Calculated properties

At the r2SCAN+rVV10 level, the etch step (*Si)SiCl3 + *Ge-Cl → *Si-*Ge + SiCl4(g), where the two that stay were already bonded before the step (SiCl4 leaving, with a neighbour's Cl; once the site has reacted with 2 HCl) on dimerized Si0.5Ge0.5(100)-(2×1) with all dimer atoms singly capped by chlorine (reactant geometry at the Si center: r(Si-Cl) = 2.04, 2.04, 2.04 Å, r(Si-Si) = 2.38 Å, the 2.38 Å bond dissociates, in-plane cell area 1.22 nm²) (remark: includes the strain of a crowded layer; its k-points omit Γ, so the gap may be too wide; one random arrangement of the alloy) shows a HOMO level of the slab before the etch step (E_vac = 0) of -6.26 eV and an E_LUMO (slab, before reaction, vs. vacuum) of -4.59 eV. At the rev-vdW-DF2 level, CH2CHCHCCH2 adsorbed on Al/Cu-terminated η2-CuAl(001) (axes b < c < a) shows a minimum adsorbate–surface C–Al distance of 2.03 Å and a maximum C–C bond distance in the adsorbate of 1.44 Å. According to r2SCAN+rVV10//rev-vdW-DF2, SiHI2* dissociation to SiI2* + H* over Si-terminated HfSi(210) (lattice constants b < c < a) (remark: the same calculation in rev-vdW-DF2 missed its lab check; an adsorbate has partly split) has a reaction barrier measured from the adsorbed reactant of 0.55 eV. According to LAK on r2SCAN geometries, an In atom (bonded to 6 O at 2.12 to 2.43 Å) in non-crystalline In-Zn oxide of metal composition In:Zn = 1:2 (pristine, quenched model 7) (remark: such values missed their lab check, which had only other elements; a learned potential made the glass) has a quadrupole coupling constant C_Q of ¹¹⁵In of 132 MHz. At the B3LYP-D4/C-PCM level, the intermediate in the aqueous cleavage of the Mo-N bond of MoO2(OH)-NHMoO2OH (a cluster model of the oxidised surface of a nitride of Mo) by HF2⁻ (3 further explicit waters, etchant at 1 mol/L, a path on which the metal first binds the new group; at this point: with the bond whole and a new group other than water on the metal) shows a Mo–N distance to the leaving group of 2.244 Å, a length of the new Mo-F bond of 2.025 Å and an angle of the new bond relative to the bond to the leaving group of 77 degrees. At the HSE06 level, polar orthorhombic (Pca21) Hf0.5Zr0.5O2 with Se on 1.56% of the anion sites (zero stress, single Hf16Zr16O63Se SQS, single domain, axis 1 ∥ long axis, axis 3 ∥ P (fluorite reference)) (remark: not checked against measurements) shows a piezoelectric stress coefficient e33 of -1.32 C m⁻², a piezoelectric stress coefficient e31 of -1.88 C m⁻², a piezoelectric stress coefficient e32 of -1.45 C m⁻², a piezoelectric stress coefficient e15 of -0.23 C m⁻² and a piezoelectric stress coefficient e24 of 0.58 C m⁻². According to r2SCAN+rVV10, a gain peak (mostly the umbrella of CH3 bonded to Mo and Si) in the infrared difference spectrum (after less before, reacting groups only, field normal to the surface, 20 cm-1 line width) of the step SiHMe3 → SiMe3* + H* on clean Mo(110) (1.1 nm² supercell) (remark: not checked against measurements; the product may have lower forms) has an IR intensity gained per cell (single-line equivalent at equal height) of 2.1 km/mol. At the r²SCAN level, the 11 O atoms (those within 4 Å of the defect) at interstitial H (charge -1; as H on metal; nearest metals Zn at 1.6 Å, Zn at 1.7 Å, In at 3.3 Å, Zn at 3.5 Å and In at 3.6 Å) in non-crystalline In-Zn oxide of metal composition In:Zn = 1:1 (remark: not checked against measurements; a learned potential made the glass; usually not the lowest form at this charge; without the cell's charged background, about 0.2 eV higher per unit of positive charge) shows an average initial-state O 1s core-level binding energy shift relative to the same atoms in the defect-free structure of -0.12 eV. At the HSE06 level, C on N's site next to a vacancy of B in BN (F-43m) (charge -1, spin 1/2, about Cs symmetry, nucleus: N with 4 B at 1.55 to 1.59 Å, 2.48 Å from the atom with the most spin, mean of 2 alike) shows a ¹⁴N HFC principal value Aii (lowest in magnitude) of 3.11 MHz, a nitrogen-14 hyperfine interaction tensor eigenvalue with the middle absolute value of 3.16 MHz, a ¹⁴N HFC tensor principal value of greatest magnitude of 8.20 MHz and a core contribution to A_iso(¹⁴N) of -1.53 MHz. According to ωB97M-V/C-PCM//B3LYP-D4, Ge–O bond cleavage in Ge(OGeH3)2(OH)-OGeH3 (a cluster model of GeO2) by H2O2 in aqueous solution with the reagent's O–O bond left intact (3 additional explicit H₂O, etchant at 1 mol L⁻¹, associative reaction path) (remark: this method missed its lab check; the change with temperature is unreliable) has a log10 of the Eyring rate constant per bond (s⁻¹) at 80 °C and 1 M etchant of 0.8. At the HSE06 level, the aluminum–fluorine complex (Al_Zr–F_O) in monoclinic ZrO2 (P2_1/c, no. 14) (charge +1, spin 1/2, on the O site with 3 Zr at a mean 2.09 Å, about C1 symmetry, nucleus: O with 1 Al at 1.98 Å and 3 Zr at 2.15 to 2.34 Å, 2.68 Å from the atom with the most spin) (remark: a lower, rearranged state exists) shows a ¹⁷O HFC principal value Aii (lowest in magnitude) of 1.69 MHz, a ¹⁷O HFC principal value Aii (second largest in magnitude) of 1.85 MHz, a principal component of A(¹⁷O) with the largest absolute value of -10.7 MHz and a core-polarization contribution to the ¹⁷O isotropic hyperfine coupling constant of 3.19 MHz. At the r²SCAN level, an O atom (neighbours Zn at 1.92 Å (which has 4 O), Zn at 1.96 Å (4 O), Zn at 2.04 Å (5 O), Zn at 2.07 Å (4 O)) in non-crystalline Ga-Zn oxide of metal composition Ga:Zn = 1:5 (pristine, quenched model 3) (remark: not checked against measurements; a learned potential made the glass) shows an initial-state chemical shift of the O 1s binding energy from its mean in the defect-free film of -0.01 eV. According to r2SCAN+rVV10, the band of the antisymmetric deformation of CH3 bonded to N (the lower in wavenumber of 2 such; 3 modes per cell) at the reacting site after the step Ge-H* + Hf(NEtMe)4 → Ge-Hf(NEtMe)3* + HNEtMe on (2×1)-reconstructed Ge(100) surface with each dimer atom capped by a single H (1.3 nm² supercell) (remark: not checked against measurements; the product may have lower forms) has an integrated IR absorption intensity per cell, polarised along the surface normal of 4.3 km/mol. At the r2SCAN on r2SCAN+rVV10 geometries level, a C atom (in C2H5; bonded to 2 H and C, and to Ti of the surface) of the adsorbed product of the step AlEt3 → AlEt2* + Et* on bare TiN(100) (coverage 0.86 per nm²) (remark: the product may have lower forms) shows a C Bader charge (ground state) of -0.31 e, a Bader charge on C in the core-hole state, including the charge of the hole of -1.12 e and a number of electrons gained by the adsorbate on core-hole formation from Bader analysis, which overestimates the charge transfer of 0.56. At the r²SCAN level, an O atom (bonded to 2 In and 2 Zn; 3.01 Å from the defect) at an O vacancy (charge +2; the missing O was bonded to 1 In, 1 Ga and 2 Zn; nearest metals Ga at 2.1 Å, Zn at 2.4 Å, In at 2.6 Å, Zn at 2.8 Å and In at 3.1 Å) in amorphous In-Ga-Zn oxide (In:Ga:Zn = 2:1:2) (remark: not checked against measurements; a learned potential made the glass; includes a lasting rearrangement of the glass; without the cell's charged background, about 0.2 eV higher per unit of positive charge; with the core hole its sign may differ) shows an initial-state chemical shift of the O 1s binding energy from its mean in the defect-free film of -0.05 eV and a change in the atom's initial-state O 1s binding energy on introducing the defect of 0.06 eV. At the B3LYP-D4/C-PCM with no outer waters level, Ag(C5H7O2)(OH)⁻ (aq) (linear, singlet, ligand bound by 1 C; ligand, in any protonation state: acetylacetonate) shows a d(Ag–C_ligand) of 2.200 Å and an Ag–O(hydroxo) bond length of 2.100 Å. At the PBEsol on r2SCAN+rVV10 geometries level, a ferroelectric o-phase (Pca21) ZrO2 (001) layer between two grounded Ti-terminated TiN (111) contacts (8 cation planes thick, rock-salt TiN strained to fit the film, abrupt single-domain model, polarization counted from cubic fluorite, with 1 O added for each outermost cation at its top interface) (remark: not checked against measurements) shows a ΔΦBn (mean of top and bottom interfaces, up minus down polarization) of 0.09 eV and an energy asymmetry between the polar states, E(Pup) − E(P_down) of -0.30 J/m^2. According to LC-ωPBE-D3(BJ)/SMD//B3LYP-D4, the aqueous cleavage of the Si-O bond of Si(OH)2-O in the ring Si(OH)2O(SiH2O)2 (a cluster model of strained SiO2) by HO2⁻ (keeping its O-O bond) (3 additional explicit H₂O, etchant at 1 mol L⁻¹, associative reaction path) (remark: this method missed its lab check) has an activation free energy at 25 °C (largest rise from the reactants or any earlier minimum) of 57.9 kJ mol⁻¹ and a log10 of the Eyring rate constant per bond (s⁻¹) at 25 °C and 1 M etchant of 2.7. According to r²SCAN, an O atom (bonded to 1 In and 3 Zn; 2.82 Å from the defect) at interstitial H (charge +1; as a hydroxyl; nearest metals Zn at 2.4 Å, Zn at 2.4 Å, Zn at 2.6 Å, Ga at 2.8 Å and Zn at 2.8 Å) in amorphous multicomponent oxide with In, Ga and Zn cations in a mole ratio of 1:3:6 (remark: such values missed their lab check; a learned potential made the glass; includes a lasting rearrangement of the glass) has a ¹⁷O quadrupole coupling constant (C_Q) of -2.34 MHz and an asymmetry parameter η of the electric field gradient tensor of 0.58. At the r2SCAN with a full core hole level, an O atom (neighbours In at 2.03 Å (which has 5 O), In at 2.04 Å (5 O), In at 2.36 Å (6 O); 3.99 Å from the defect) at an O vacancy (charge 0; the missing O was bonded to 1 In, 1 Ga and 2 Zn; nearest metals In at 1.6 Å, Zn at 1.8 Å, Ga at 2.3 Å, Zn at 2.8 Å and Ga at 3.4 Å) in a-InGaZnO4 model prepared by cooling at 270 K/ps (broadened by 1 eV, energy scale aligned to the experimental peak of ZnO) (remark: not checked against measurements; a learned potential made the glass) shows an O K-edge XANES peak height (absolute cross section, peak 1 of 3) of 0.92 Mb, an O K-edge XAS peak cross-section (peak 2 of 3) of 0.88 Mb and an O K-edge XANES peak cross-section (peak 3 of 3) of 0.49 Mb. According to r2SCAN with HSE06 band edges, calcium incorporated on the indium sublattice (Ca_In) in ordered In0.5Al0.5P (P-4m2, no. 115) (chemical potentials referenced to the elemental phases) (remark: not checked against measurements) has a defect formation energy at mid-gap of -0.28 eV and a most stable charge state with the Fermi level at midgap of -1 e. According to DD-PBE0 on HSE06 geometries, the lutetium–titanium complex (Lu_Hf–Ti_Hf) in monoclinic HfO2 (charge +2, spin 3/2, about C1 symmetry, nucleus: O with 2 Hf at 2.17 to 2.19 Å, 1 Ti at 2.21 Å and 2 O at 2.47 to 2.48 Å, 2.47 Å from the atom with the most spin) has an isotropic hyperfine parameter a for ¹⁷O of -14.3 MHz, a ¹⁷O anisotropic hfi parameter (A∥ − a)/2 of -39.1 MHz, a ¹⁷O quadrupole coupling constant of -13.3 MHz and a Voronoi spin population of the atom of 0.783 electrons. According to r²SCAN, an O atom (bonded to 2 In and 1 Ga; 3.68 Å from the defect) at an O vacancy holding one H (charge -1; as H on metal; the missing O was bonded to 3 In and 1 Ga; nearest metals In at 1.8 Å, Ga at 1.9 Å, In at 2.4 Å, In at 2.8 Å and In at 3.4 Å) in amorphous multicomponent oxide with In, Ga and Zn cations in a mole ratio of 10:1:1 (remark: not checked against measurements; a learned potential made the glass; it may ionize in a larger cell; metals trap two of the electrons, and in HSE06 such forms are almost never as stable as charge +1; without the cell's charged background, about 0.2 eV higher per unit of positive charge; with the core hole its sign may differ) has an initial-state chemical shift of the O 1s binding energy from its mean in the defect-free film of 0.34 eV and a change in the atom's initial-state O 1s binding energy on introducing the defect of -0.01 eV. At the rev-vdW-DF2 level, Si3H8/Si-terminated TaSi2(10-12) with an F precoverage of 15.7 nm⁻² (1.53 nm² surface supercell) (remark: the surface itself rearranges; the layer rearranges into a lower form than its reference; an adsorbed state may be short-lived; it may split as it lands; the layer has a lower arrangement that the search missed; the search may have missed a lower arrangement of the layer; may include a further rebuilding of the surface) shows a net charge of the adsorbed species by Bader analysis of 0.13 e, a ΔΦ (after minus before adsorption) of -0.39 eV and a highest-frequency harmonic mode of the adsorbate of 2192 cm^-1. According to r²SCAN, the nitrogen–tantalum complex (N_O–Ta_Hf) in ordered Hf0.5Zr0.5O2 (Pc, no. 7) (polar orthorhombic polymorph, (001) planes occupied alternately by hafnium and zirconium, defect of net charge -2 at the oxygen position 2.13 to 2.25 Å from 2 Hf and 2.13 to 2.26 Å from 2 Zr) has a Bader charge of one O atom 3.1 Å from the defect center of -1.35 e, a Bader charge of one O atom 3.2 Å from the defect center of -1.32 e, a Bader charge of one Zr atom 3.4 Å from the defect center of 2.43 e, a Bader charge of one O atom 3.4 Å from the defect center of -1.34 e, a Bader charge of one O atom 3.6 Å from the defect center of -1.33 e and a Bader charge of one Zr atom 3.7 Å from the defect center of 2.65 e. According to ωB97M-V/C-PCM//B3LYP-D4 with no outer waters and a literature proton hydration energy, the aqueous half-reaction [WO2Cl(OH)(H2O)2] + e⁻ ⇌ [WOCl(OH)3(H2O)]⁻ (remark: the same calculation in ωB97M-V/SMD missed its lab check) has a standard electrode potential relative to the standard hydrogen electrode (SHE) of -0.20 V. According to LAK on r2SCAN geometries, an O atom (bonded to 3 Ga; 2.92 Å from the defect) at interstitial H (charge -1; as H on metal; nearest metals Ga at 1.5 Å, Ga at 2.4 Å, Ga at 3.1 Å, Ga at 3.2 Å and Ga at 3.3 Å) in amorphous-phase Ga2O3 (remark: such values missed their lab check; a learned potential made the glass; usually not the lowest form at this charge) has a ¹⁷O quadrupole coupling constant (C_Q) of 4.49 MHz. At the r2SCAN+rVV10//rev-vdW-DF2 level, the elementary step (CH3)2NNH2* → N(CH3)2* + NH2* on Rh(111) at an Cl precoverage of 6.0 nm⁻² (1.01 nm² surface supercell) (remark: the same calculation in rev-vdW-DF2 missed its lab check on clean surfaces' barriers; the layer rearranges into a higher form than its reference, and a lower one may exist; any barrier to entering the layer is left out; the slab's lower magnetic state isn't used) shows a saddle-point energy with respect to the gaseous reactant of -0.87 eV. According to harmonic transition-state theory on RPBE//rev-vdW-DF2, H2O(ads) → OH(ads) + H(ads) on Ru(10-15) with 1.2 nm⁻² of preadsorbed 2,4-dimethylpentadienyl (1.69 nm² cell, dmpd: 2,4-dimethylpentadienyl) (remark: any barrier to entering the layer is left out) has a log10 γ (reaction probability per gas-phase collision with the surface, no blocking by the layer, 300 °C) of -4.9. According to HSE06, carbon incorporated on the yttrium sublattice (C_Y) in orthorhombic YF3 (Pnma, no. 62) has a closest carbon–fluorine distance, charge state -3 of 1.30 Å, a C dopant offset from the lattice site at q = -3 of 2.06 Å, a closest carbon–fluorine distance, charge state -4 of 1.37 Å, a C dopant offset from the lattice site at q = -4 of 2.33 Å, a closest carbon–fluorine distance, charge state -5 of 1.62 Å and a C dopant offset from the lattice site at q = -5 of 3.83 Å. At the r2SCAN+rVV10//rev-vdW-DF2 level, MoOBr2* → MoOBr* + Br* on the Si-terminated Mo5Si3(110) surface (remark: this method puts whole depositions too far uphill) shows a ΔEr (each adsorbed species calculated separately) of -0.07 eV. According to HSE06, the hafnium–magnesium complex (Hf_Al–Mg_Al) in AlN (charge -1, spin 1/2, about Cs symmetry, nucleus: Al with 4 N at 1.87 to 1.90 Å, 5.27 Å from the atom with the most spin) (remark: rough, as it's sensitive to the k-mesh; the isotropic part lacks core polarization) has a smallest-magnitude principal component of A(²⁷Al) of 19.0 MHz, an intermediate-magnitude principal value of the ²⁷Al hyperfine tensor of 19.4 MHz and a largest-magnitude principal component of A(²⁷Al) of 22.1 MHz.